DFT results

r2SCAN+rVV10 predicts that Al1 Ga1 Mn1 Se4 in I-4 has a nearest neighbours (Al–Se) of 2.40 Å, a nearest neighbours (Ga–Se) of 2.42 Å and a nearest neighbours (Mn–Se) of 2.53 Å.
r2SCAN+U predicts that K2 O14 Pu3 Se2 in P-1 has a nearest neighbours (Se–O) of 1.69 Å, a nearest neighbours (Pu–O) of 1.76 Å and a nearest neighbours (K–O) of 2.75 Å.
r2SCAN+rVV10 predicts that Tl3LaSm2Te6 in C2/m has a nearest neighbours (Sm–Te) of 3.14 Å, a nearest neighbours (La–Te) of 3.21 Å and a nearest neighbours (Tl–Te) of 3.41 Å.
DFT-r2SCAN predicts that Ac4 F2 O2 S3 in P-3m1 has a nearest neighbours (Ac–F) of 2.47 Å, a nearest neighbours (Ac–O) of 2.47 Å and a nearest neighbours (Ac–S) of 3.17 Å.
DFT-r2SCAN predicts that Ag8 Ca1 Cu4 in I4/mmm has a nearest neighbours (Cu–Cu) of 2.55 Å, a nearest neighbours (Cu–Ag) of 2.65 Å and a nearest neighbours (Ca–Ag) of 3.20 Å.
DFT-r2SCAN gives BaPd2SnSb in P21/m a nearest neighbours (Pd–Sb) of 2.68 Å, a nearest neighbours (Pd–Sn) of 2.74 Å and a nearest neighbours (Ba–Pd) of 3.41 Å.
DFT-r2SCAN gives Mg2 Na3 O6 Os1 in C2/m a nearest neighbours (Os–O) of 1.99 Å, a nearest neighbours (Mg–O) of 2.10 Å and a nearest neighbours (Na–O) of 2.33 Å.
DFT-r2SCAN predicts that Al6 Ba5 in P-6m2 has a nearest neighbours (Al–Al) of 2.71 Å and a nearest neighbours (Ba–Al) of 3.49 Å.
r2SCAN+U predicts that Co1 O6 Sr2 Ti1 in Fm-3m has a nearest neighbours (Co–O) of 1.88 Å, a nearest neighbours (Ti–O) of 1.95 Å and a nearest neighbours (Sr–O) of 2.71 Å.
DFT-r2SCAN predicts that Co2AlGe in P4/mmm has a nearest neighbours (Co–Ge) of 2.44 Å and a nearest neighbours (Co–Al) of 2.50 Å.
DFT-r2SCAN gives Cu1 S1 Sc1 Sr1 Te2 in Cmcm a nearest neighbours (Cu–S) of 2.36 Å, a nearest neighbours (Cu–Te) of 2.61 Å, a nearest neighbours (Sc–S) of 2.71 Å and a nearest neighbours (Sr–S) of 3.07 Å.
r2SCAN+U gives Co1 F6 K1 Rb2 in C2/m a nearest neighbours (Co–F) of 1.91 Å, a nearest neighbours (K–F) of 2.52 Å and a nearest neighbours (Rb–F) of 2.88 Å.